DFT results

Calculations on the reaction CH3OH* + I* → CH3O* + HI* on the Mo(110) surface with harmonic transition-state theory on RPBE//rev-vdW-DF2 yield a log10(kf/s⁻¹) at 200 °C, per site at unit coverages of -2.3, a log10(kf/s⁻¹) at 300 °C, per site at unit coverages of 0.2, a log10(kf/s⁻¹) at 400 °C, per site at unit coverages of 2.0 and a log10 of the reverse reaction rate per site in s⁻¹ at unit coverages and 300 °C of 9.1.

Calculations on the reaction Ru(acac)* → Ru* + acac* on Ru(10-11) (acac: acetylacetonate) with harmonic transition-state theory on r2SCAN+rVV10//rev-vdW-DF2 (remark: the same calculation in rev-vdW-DF2 missed its lab check on barriers; close to its periodic image, so may depend on the cell's size; the barrier may be too low, as DFT didn't follow the whole path) yield a log10(kf/s⁻¹) at 200 °C of 5.3, a log10(kf/s⁻¹) at 300 °C of 6.5 and a log10(kf/s⁻¹) at 400 °C of 7.4.